crystal & case & theory & remark & result \\
\hline
amorphous HfO2 with 6.7 OH per nm² & reaction Si2H6 → SiH2(SiH3)* + H*, 1.19 nm² cell, gas at 10 Pa & transition-state theory on optB88-vdW//r2SCAN+rVV10 & r2SCAN+rVV10 missed its lab check on sticking probabilities; a lower path may exist; one patch of a glass that a learned potential made; other bonds change too; the saddle may be that of another motion; with estimated vibrations & base-10 logarithm of the unimolecular rate constant from the adsorbed state in s⁻¹ at 250 °C 0.8 \\
pristine (100) surface of TiN & reaction Ru(chd)(CO)3 → C9H7O3Ru* + H* (by C-H scission, on the surface's metal atoms; Ru(chd)(CO)3 = tricarbonyl(1,3-cyclohexadiene)ruthenium) at a full inhibitor layer of ethanol (bound by EtOH → C2H5O* + ½ H2; 6.7 per nm²), 1.78 nm² periodic slab model & rev-vdW-DF2//r2SCAN+rVV10 & not checked against measurements; from a constrained structure, not a true saddle; its electronic state is in doubt & activation energy from the adsorbed state 3.71 eV \\